Calculated properties

crystal; functional; remark; E_sheet + E_free atom − E_sheet+atom at the most stable site [eV]; ΔETS for atom permeation, referenced to the gas-phase atom [eV]; energy relative to an adatom on the pristine sheet at its deepest site [eV]; ETS for penetration vs. adatom on the pristine sheet [eV]
one Sc atom on free-standing graphene with a divacancy whose 4 rim atoms are replaced by O; HSE06+rVV10 on r2SCAN+rVV10 geometries; the same calculation in r2SCAN+rVV10 missed its lab check; 4.22; -2.85; -3.02; -1.65
single Rh atom on free-standing graphene with a divacancy whose rim is decorated with one H on each of its 4 atoms; HSE06+rVV10 on r2SCAN+rVV10 geometries; the same calculation in r2SCAN+rVV10 missed its lab check; 2.41; -1.53; -1.13; -0.25